orthorhombic LuCrSn₄ in Cmmm | DFT-PBE | E_form -0.12 eV atom⁻¹
hessite (Ag₂Te) | MACE-MPA-0 (machine-learned potential) | E_form -0.08 eV atom⁻¹; vs experiment: formation enthalpy = -37.2 kJ/mol (298 K)
cubic AlSb in F-43m | DFT-PBEsol | E_form -0.13 eV atom⁻¹; vs experiment: formation enthalpy = -50.2 kJ/mol
trigonal WMo₇N₈ in P3m1 | MACE-MPA-0 (machine-learned potential) | E_form -0.36 eV atom⁻¹
SnPbS2 in Imma | MACE-MPA-0 (machine-learned potential) | E_form -0.47 eV atom⁻¹
monoclinic CoFe in C2/m | DFT-PBEsol | E_form 0.01 eV atom⁻¹
trigonal AlScN₂ in P3m1 | MACE-MPA-0 (machine-learned potential) | E_form -1.54 eV atom⁻¹
trigonal Ge₂Au₂Te₅ in P-3m1 | rev-vdW-DF2 | E_form -0.05 eV atom⁻¹